Computed values

La4LuSc3O12 (space group P-1, no. 2) | DFT (PBEsol) | hole mass (harmonic mean over directions) 1.093 m_e
LiBiTe2 (space group R3m, no. 160) | DFT (PBEsol) | hole mass (harmonic mean over directions) 0.285 m_e
YGaAl2O6 (space group R3, no. 146) | DFT (PBEsol) (remark: doubtful) | hole mass (harmonic mean over directions) 2.207 m_e
ScAl3O6 (space group Cm, no. 8) | mBJ | hole mass (harmonic mean over directions) 2.586 m_e
ordered Ge0.25Si0.75O2 (space group P3m1, no. 156) | DFT (PBE) | hole mass (harmonic mean over directions) 1.673 m_e
ordered Ga0.5Al0.5P (space group Pmc21, no. 26), +1.2% uniaxial strain parallel to [001] | DFT (PBE) | hole mass (harmonic mean over directions) 0.329 m_e | energy relative to the unstrained cell 1.444 meV/atom | uniaxial stress, positive in tension 1.886 GPa
calcium metaantimonate (CaSb2O6) (space group P-31m, no. 162), at the lattice parameters of PbSb2O6 | DFT (PBE) | hole mass (harmonic mean over directions) 4.056 m_e
GaScO3 (space group R3m, no. 160) | RPBE | hole mass (harmonic mean over directions) 0.634 m_e
paraelectric lithium metaniobate (space group R-3c, no. 167), pressure: 16 GPa | DFT (PBEsol) | hole mass (harmonic mean over directions) 0.751 m_e
Pb2ZrSnO6 (space group P4mm, no. 99) | DFT (PBEsol) | hole mass (harmonic mean over directions) 0.992 m_e
WSSe, 2D sheet | GFN1-xTB (tight binding) | hole mass (harmonic mean over directions) 0.755 m_e
cubic Ba2BiTaO6 (space group Fm-3m), -1.5% uniaxial strain along [001] | DFT (PBEsol) | hole mass (harmonic mean over directions) 0.356 m_e